Simulation summary

formula  symmetry  case  functional  remark  defect formation energy [eV]
yttrium aluminum nitride (YAl2N3)  Cmc2_1, no. 36  neutral Li interstitial (Li_{i}), 36-atom cell, chemical potentials of the pure elements  PET-OMat-S (machine-learned potential)  -  1.1
reidite (zirconium(IV) silicate)  I4_1/a, no. 88  neutral Si-on-Zr antisite defect (Si_{Zr}), 24-atom cell, chemical potentials of the pure elements  r²SCAN  -  6.8
GeSi5N8  I-4, no. 82  neutral missing Si atom (v_{Si}) (site 1 of 2), 28-atom cell, chemical potentials of the pure elements  SCAN  doubtful: it includes the strain energy of another functional's geometry  10.3
Mg3H2Cl4  I4/mmm, no. 139  neutral missing Mg atom (v_{Mg}) (4-fold site), 36-atom cell, chemical potentials of the pure elements  GGA-PBE  doubtful: it includes the strain energy of another functional's geometry  6.0
GaAlP2  R3m  neutral Ga-on-P antisite (next to 1 Al and 3 Ga), 28-atom cell, from the pure elements  SevenNet-0 (machine-learned potential)  -  1.6
Na2Au intermetallic  I4/mcm, no. 140  neutral C interstitial (C_{i}), 24-atom supercell, Na-rich conditions  MACE-MPA-0 (machine-learned potential)  -  3.3
W2Mo2SeTe7  Pm, no. 6  neutral missing Te atom (v_{Te}) (site 6 of 7), 24-atom cell, chemical potentials of the pure elements  rev-vdW-DF2  doubtful: it includes the strain energy of another functional's geometry  1.9
magnesium zirconium oxide (Mg2ZrO4)  Imma, no. 74  neutral missing O atom (v_{O}) (next to 2 Mg and 2 Zr), 28-atom cell, chemical potentials of the pure elements  SevenNet-l3i5+D3(BJ) (machine-learned potential)  -  7.2